First-principles data

We ran PET-MAD-S 1.6 (machine-learned potential) on TiHfSi$_2$ (space group P2$_1$/m) and found that its volume is 15.9 Å³/atom.